Simulation summary

One Cl2 molecule in SiO2 (amorphous, ordinary density, from bond switching) (at one cell's bottleneck, in a ring of 7 Si and 7 O atoms, centred 1.94 Å from the nearest atom of the undisturbed glass, closest contact Cl to O 2.66 Å) was studied in r2SCAN+rVV10 (remark: the glass is a bond-switching model), where its site-to-site jump distance across the barrier equals 6.4 Å, its max net atomic shift over the hop (glass atoms only) equals 0.2 Å, its barrier height of that single hop above the higher of its two minima, at coarser numerical settings equals 1.72 eV and its single-hop migration barrier from the deeper site (coarser settings) equals 2.03 eV.
Within r2SCAN+rVV10, one He atom in amorphous-phase La2Si2O7 (at one cell's bottleneck, in a ring of 3 La, 1 Si and 4 O atoms, centred 1.87 Å from the nearest atom of the undisturbed glass, closest contact He to O 2.09 Å) (remark: a learned potential made the glass) is found to have a site-to-site jump distance across the barrier of 4.5 Å, a max net atomic shift over the hop (glass atoms only) of 0.7 Å, a barrier height of that single hop above the higher of its two minima, at coarser numerical settings of 0.14 eV and a single-hop migration barrier from the deeper site (coarser settings) of 0.94 eV.